Computed values

Within transition-state theory on ωB97M-V//r2SCAN+rVV10, the reaction Ru(chd)(CO)3 → Ru(chd)(CO)2* + CO (Ru(chd)(CO)3 = tricarbonyl(1,3-cyclohexadiene)ruthenium) on β-Si3N4(0001) with mixed OH/NH termination (6.0 and 6.0 groups per nm², respectively) (cell footprint 1.50 nm², gas pressure set to 10 Pa) (remark: r2SCAN+rVV10 missed its lab check on sticking probabilities; the slab has a lower form) is found to have a log10 of the net rate per site in s⁻¹ at 150 °C, ignoring competing reactions of -10.4, a log10 of the net rate per site in s⁻¹ at 250 °C, ignoring competing reactions of -8.6, a log10 of the net rate per site in s⁻¹ at 350 °C, ignoring competing reactions of -7.3 and a log10 of the net rate per site in s⁻¹ at 450 °C, ignoring competing reactions of -6.4. Within CCSD(T)//ωB97X-D3(BJ), the gas-phase dissociative ionization e⁻ + AgCl(N2) → Ag(N2)⁺ + Cl + 2 e⁻ (remark: not checked against measurements) is found to have a minimum energy thermochemically required for the reaction at 0 K of 10.60 eV. Within a collision-limit estimate on CCSD(T)//PBE0-D3(BJ) with Lindemann falloff, the gas-phase reaction Mo(CH2CHCH2)Cp(CO)2 → Mo(CH2CHCH2)Cp(CO) + CO (remark: not checked against measurements; a ground state's spin is unsure) is found to have a log10(k_max / s⁻¹) at 300 °C in 100 Pa N2, with k_max an upper bound on the rate constant of 0.4. Pca2₁ Hf0.5Zr0.5O2 with 3.12% Ba on cation sites, compensated by vacancies on 1.56% of O sites (fully relaxed, single Zr16Hf15BaO63 SQS) was studied in r2SCAN+rVV10, where its density equals 8.102 g/cm3 and its effective polar phonon wavenumber equals 302 cm-1. An O atom (neighbours In at 2.01 Å (which has 5 O), In at 2.05 Å (5 O), In at 2.25 Å (5 O); 2.59 Å from the defect) at an O vacancy (charge +1; the missing O was bonded to 3 In and 1 Ga; nearest metals Ga at 1.9 Å, In at 2.3 Å, In at 2.6 Å, In at 2.6 Å and Ga at 3.2 Å) in amorphous InGaZnO_x (In/Ga/Zn molar ratio 1/4/1) was studied in LAK on r2SCAN geometries (remark: not checked against measurements; a learned potential made the glass; this form is never the stable one in HSE06), where its ¹⁷O isotropic hyperfine coupling constant equals -42.9 MHz, its oxygen-17 principal hyperfine parameter A of smallest magnitude equals -31.6 MHz, its ¹⁷O hyperfine principal value (intermediate in magnitude) equals -32.0 MHz and its largest-magnitude principal value of the ¹⁷O hyperfine tensor equals -65.2 MHz. Within r2SCAN on PBEsol geometries, randomly placed interstitial B atoms in Al (#225) (c = 12.0/100 per lattice site) is found to have an approx. Al share of PDOS(E_F) of 81 % and an approx. B share of PDOS(E_F) of 19 %. A surface Mo atom (bonded to 10 Mo, and to N of the adsorbate; 0.1 Å above the adsorbate-free surface's top heavy atom) beside reacted N2O (split into N2 (on Mo) and O (on Mo)) on adsorbate-free Mo (110) facet (0.89 nm⁻² coverage) was studied in PBEsol ΔSCF on r2SCAN+rVV10 geometries (remark: other products may be lower), where its E_B(Mo 3d5/2) (E_F = 0, calibrated to one experimental line) equals 227.89 eV and its XPS chemical shift of Mo 3d5/2 from the substrate component equals 0.00 eV. Within rev-vdW-DF2, CH3C(CH2)CH3* dissociation to CH3C(CH2)CH2* + H* on the RhAl(110) surface exposing both Al and Rh (remark: this method missed its lab check) is found to have a barrier height from the adsorbed reactant to the transition state of 0.72 eV and a transition-state level on the energy profile, with the gas-phase reactant as zero of -0.20 eV. Pca2₁ Hf0.5Zr0.5O2 with 6.25% Al on cation sites, compensated by vacancies on 1.56% of O sites ((111) film, -1% biaxial strain, one Hf15Zr15Al2O63 SQS, lowest-barrier unconstrained switching path found, 32 f.u.) was studied in r²SCAN (remark: not checked against measurements), where its polarization switching barrier equals 18.3 meV per formula unit. Within PBE0-D3(BJ)//ωB97X-D3(BJ), the gas-phase ion-pair formation e⁻ + Ir(dmae) → Ir⁻ + dmae⁺ (rearranged) + e⁻ (dmae: 2-dimethylaminoethoxo) (remark: not checked against measurements) is found to have a minimum energy thermochemically required for the reaction at 0 K of 6.77 eV. Within ωB97M-V/C-PCM//B3LYP-D4, the aqueous cleavage of the Si-N bond of Si(NHSiH3)(NH2)2-NH2 (a cluster model of silicon nitride) by F⁻ (3 further explicit waters, etchant at 1 mol/L, associative path) (remark: this method missed its lab check; the change with temperature is unreliable; ωB97M-V's Si-N barriers are far below those from measured etch rates) is found to have a log₁₀(k_TST/s⁻¹) per bond (80 °C, [etchant] = 1 M) of 0.5. Within PBEsol on rescaled r2SCAN geometries (VASP), Ga on Si's site at the intrinsic stacking fault on (111) in Si (#227) (defect charge of -1) (remark: not checked against measurements; may be wrong, to judge by measurements) is found to have an E_seg at the site nearest the fault plane, negative for binding of -0.032 eV.